[DD-r²SCANH with spin-orbit coupling] tetragonal KBr2F (P4/mmm, No. 123): excess of the least direct gap over the band gap by DD-r2SCANH = 0.00 eV
[DD-r²SCANH with spin-orbit coupling] triclinic LuMoO4(OH) (P-1, No. 2): excess of the least direct gap over the band gap by DD-r2SCANH = 0.10 eV
[DD-r²SCANH with spin-orbit coupling] anti-Ruddlesden–Popper Ca4Bi2O: excess of the least direct gap over the band gap by DD-r2SCANH = 0.33 eV
[DD-r²SCANH with spin-orbit coupling] orthorhombic Li3RhH4 (Cmcm, No. 63): excess of the least direct gap over the band gap by DD-r2SCANH = 0.13 eV
[DD-r²SCANH with spin-orbit coupling] orthorhombic CdB2O4 (Ama2, No. 40): excess of the least direct gap over the band gap by DD-r2SCANH = 0.15 eV
[DD-r²SCANH with spin-orbit coupling] Sr2ScTaO6 (P21/c): excess of the least direct gap over the band gap by DD-r2SCANH = 0.03 eV
[DD-r²SCANH with spin-orbit coupling] monoclinic Zn3Ta2O8 (C2/c, No. 15): excess of the least direct gap over the band gap by DD-r2SCANH = 0.00 eV
[DD-r²SCANH] monoclinic AlPO4 (P2_1, No. 4): excess of the least direct gap over the band gap by DD-r2SCANH = 0.02 eV
[DD-r²SCANH with spin-orbit coupling] Ba2HfSnO6 (P4/mmm): excess of the least direct gap over the band gap by DD-r2SCANH = 0.09 eV
[DD-r²SCANH] hexagonal Li2MgS2 (P6_3mc, No. 186): excess of the least direct gap over the band gap by DD-r2SCANH = 0.00 eV
[DD-r²SCANH with spin-orbit coupling] rhombohedral BiB3S6 (R3, No. 146): excess of the least direct gap over the band gap by DD-r2SCANH = 0.04 eV
[DD-r²SCANH] NaLiCO3 (P-62m): excess of the least direct gap over the band gap by DD-r2SCANH = 0.00 eV
[DD-r²SCANH with spin-orbit coupling] tetragonal CsCaBi (P4/nmm, No. 129): excess of the least direct gap over the band gap by DD-r2SCANH = 0.11 eV
[DD-r²SCANH with spin-orbit coupling] Li2YScO4 (P2/c): excess of the least direct gap over the band gap by DD-r2SCANH = 0.00 eV
[DD-r²SCANH with spin-orbit coupling] orthorhombic Rb3TaS4 (Pnma, No. 62): excess of the least direct gap over the band gap by DD-r2SCANH = 0.00 eV
[DD-r²SCANH with spin-orbit coupling] rhombohedral ScBr3 (R-3, No. 148): excess of the least direct gap over the band gap by DD-r2SCANH = 0.31 eV
[DD-r²SCANH with spin-orbit coupling] trigonal Pb3Be3(TeO6)(PO4)2 (P321, No. 150): excess of the least direct gap over the band gap by DD-r2SCANH = 0.28 eV
[DD-r²SCANH] monoclinic NaSi2BO6 (C2, No. 5): excess of the least direct gap over the band gap by DD-r2SCANH = 0.00 eV
[DD-r²SCANH with spin-orbit coupling] tetragonal ZnBe2MoN4 (I-4, No. 82): excess of the least direct gap over the band gap by DD-r2SCANH = 0.00 eV
[DD-r²SCANH] orthorhombic KB2H7 (Imm2, No. 44): excess of the least direct gap over the band gap by DD-r2SCANH = 0.31 eV
[DD-r²SCANH with spin-orbit coupling] hexagonal NaLaS2 (P6_3/mmc, No. 194): excess of the least direct gap over the band gap by DD-r2SCANH = 0.26 eV
[DD-r²SCANH with spin-orbit coupling] cubic Li4PbO4 (P-43m, No. 215): excess of the least direct gap over the band gap by DD-r2SCANH = 0.00 eV
[DD-r²SCANH with spin-orbit coupling] LiMg4GaO6 (P3112): excess of the least direct gap over the band gap by DD-r2SCANH = 0.00 eV
[DD-r²SCANH with spin-orbit coupling] cubic IrPSe (P2_13, No. 198): excess of the least direct gap over the band gap by DD-r2SCANH = 0.55 eV
[DD-r²SCANH with spin-orbit coupling] Ba3Sr4O7 (Immm): excess of the least direct gap over the band gap by DD-r2SCANH = 0.00 eV
[DD-r²SCANH with spin-orbit coupling] trigonal RbAl(SeO4)2 (P-3m1, No. 164): excess of the least direct gap over the band gap by DD-r2SCANH = 0.05 eV
[DD-r²SCANH with spin-orbit coupling] monoclinic Li3AuC4 (C2/m, No. 12): excess of the least direct gap over the band gap by DD-r2SCANH = 0.32 eV
[DD-r²SCANH] monoclinic Al2SiO4F2 (Cm, No. 8): excess of the least direct gap over the band gap by DD-r2SCANH = 0.00 eV
[DD-r²SCANH with spin-orbit coupling] cubic NaBa2NpO6 (Fm-3m, No. 225): excess of the least direct gap over the band gap by DD-r2SCANH = 0.00 eV
[DD-r²SCANH with spin-orbit coupling] bismuthinite (Bi2S3) (Pnma): excess of the least direct gap over the band gap by DD-r2SCANH = 0.02 eV
[DD-r²SCANH with spin-orbit coupling] orthorhombic Na3AuO2 (Fmmm, No. 69): excess of the least direct gap over the band gap by DD-r2SCANH = 0.22 eV
[DD-r²SCANH with spin-orbit coupling] monoclinic NaAg3Bi2O6 (C2/c, No. 15): excess of the least direct gap over the band gap by DD-r2SCANH = 0.09 eV